Calculations on RaU2O7 in I41/amd with r2SCAN meta-GGA yield an E(VB) − E(VB−1) of 0.00 eV.

With r2SCAN meta-GGA, we obtain for Ba₆AgAu in R-3 a calculated bandgap energy of 0.00 eV.

Calculations on CaCu2SnS4 in I-42m with r2SCAN meta-GGA yield an unsigned quadrupole coupling constant (QCC) of S of 19.7 MHz and a frequency of the uppermost S NQR line of 10.6 MHz.

With r2SCAN+rVV10, we obtain for Cs₄OF₂ in Pbam an energy above the convex hull of 4 meV atom⁻¹, an atomisation energy per atom of 3.28 eV/atom and a density of 4.90 g/cc.

With r2SCAN meta-GGA, we obtain for ScSnTaO6 in P42nm a CBM effective mass of 1.00 m_e.

Calculations on Ca₂IrCdN in P4/mmm with r2SCAN meta-GGA yield a closest Ir–N contact distance of 1.90 Å, a closest Ca–N contact distance of 2.54 Å and a closest Ca–Cd contact distance of 3.17 Å.

With r2SCAN meta-GGA, we obtain for Na₃PdIn₂O₆ in C2/m a ΔE to next VB (same spin) of 1.12 eV.

With r2SCAN+rVV10, we obtain for ordered Na₀.₅Li₀.₅ZnBr₃ in C2/c an unsigned quadrupole coupling constant (QCC) of Li of 0.085 MHz, a frequency of the uppermost Li NQR line of 0.043 MHz, a Zn-site Vzz of -2.44 ×10²¹ V/m², a Zn-site field-gradient asymmetry parameter of 0.77, an unsigned quadrupole coupling constant (QCC) of Zn of 7.19 MHz and a frequency of the uppermost Zn NQR line of 1.97 MHz.